Computed values

La6Si2AsTe3 in C2/m by r2SCAN+rVV10 -> states at Fermi level with spin-orbit coupling 0.24 per eV per atom
Nb2W in Fmmm, no. 69 by DFT (r2SCAN) -> states at Fermi level with spin-orbit coupling 0.95 per eV per atom, cohesive energy with spin-orbit coupling 6.78 eV/atom
SrNi5 in P6/mmm, no. 191 by DFT (r2SCAN) (remark: metallic, and in good metals electrons carry most of the heat) -> bulk over shear modulus 2.11, longitudinal sound speed 5.26 km/s, transverse sound speed 2.83 km/s, mean sound speed 3.16 km/s, Debye temperature 389 K, minimum lattice thermal conductivity 1.0 W/(m K)
Sr3La4O9 in R3, no. 146 by DFT (r2SCAN) -> mean electron mass 0.66 electron masses